r2SCAN meta-GGA gives boron replacing silicon paired with vanadium replacing silicon in 4H-CSi in P6₃mc (4H stacking, defect charge 0, Si site with 4×C at 1.89 to 1.90 Å plus Si site with 4×C at 1.88 to 1.89 Å) (remark: such values missed their lab check) an initial-state Si 2p binding-energy shift from the perfect crystal (one atom 3.8 Å from the defect's centre) of -0.12 eV, an initial-state Si 2p binding-energy shift from the perfect crystal (mean over 2 atoms 4.0 Å from the defect's centre) of -0.16 eV, an initial-state Si 2p binding-energy shift from the perfect crystal (mean over 2 atoms 4.1 Å from the defect's centre) of 0.16 eV, an initial-state Si 2p binding-energy shift from the perfect crystal (mean over 2 atoms 4.3 Å from the defect's centre) of -0.16 eV and an initial-state Si 2p binding-energy shift from the perfect crystal (one atom 4.7 Å from the defect's centre) of 0.17 eV.